Calculated properties

Within r²SCAN+rVV10, Ag1 F12 Ga11 O12 (C2) is found to have a density ρ of 5.62 g/cm³, an energy above the convex hull of competing phases of 50 meV per atom and an atomization energy per atom of 4.54 eV atom⁻¹. N7 Sn8 Ti13 (R3m) was studied in r²SCAN (remark: the magnetic order is undecided), where its maximum atomic magnetic moment μ_max equals 0.07 μB, its saturation magnetic polarisation J_s equals 0.00 T, its Fermi-level spin polarization magnitude equals 0.00 % and its E(lowest non-FM order) − E(FM) equals 0.0 meV per magnetic atom. Ba2OsO6 (Fm-3m) was studied in r²SCAN, where its bulk modulus equals 64 GPa. Within r²SCAN, Bi2 Mn1 Y1 (P-3m1) is found to have a bulk modulus of 54 GPa. Ir1 Mn1 O4 (Cmmm) was studied in r²SCAN, where its magnetic moment per atom equals 0.35 μ_B/atom. Ni33 O32 (P-42m) was studied in r²SCAN, where its density ρ equals 6.81 g/cm³, its energy above the convex hull of competing phases equals 101 meV per atom and its atomization energy per atom equals 4.81 eV atom⁻¹. Within DD-r²SCANH with spin-orbit coupling, KLa2AgTe4 (P2/m) is found to have a calculated bandgap of 1.97 eV. Ga1 Ge1 Ir1 Pd1 Te2 (Pca21) was studied in rev-vdW-DF2, where its volume equals 20.5 Å3/atom. the (10-1) Rh1 Sc4 Sn4 surface (C2/m) was studied in r²SCAN, where its work function Φ equals 3.66 eV. Within r²SCAN, YbNiSn (Pnma) is found to have a magnetic moment per atom of 0.00 μ_B/atom. Experimentally, it has a saturation moment per atom of 0.283 μB (TiNiSi type, ordered moment). Within DD-RSH-CAM with spin-orbit coupling, LiCuAlBS4 (Pc) is found to have a calculated difference between the lowest direct and fundamental band gaps (E_dir − E_g) in DD-RSH-CAM of 0.16 eV. Within r²SCAN, Er1 Hf1 N2 (Fd-3m) is found to have a volume of 12.6 Å3/atom. The (010) surface of Nd2Ru5B4 (Fmmm) was studied in r²SCAN, where its surface formation energy equals 1.78 J/m^2. Within r²SCAN, Ge1 O4 W1 (Cc) is found to have a magnetic moment per atom of 0.00 μ_B/atom. Within r²SCAN, Au1 Cs1 Ge2 Rh1 (F222) is found to have a density ρ of 7.31 g/cm³, an atomization energy per atom of 3.71 eV atom⁻¹ and a total density of states (TDOS) at E_F of 0.317 per eV per atom. Within r²SCAN+rVV10, Te5 Zr2 (Pmma) is found to have a formation energy from the elements of -0.83 eV atom⁻¹.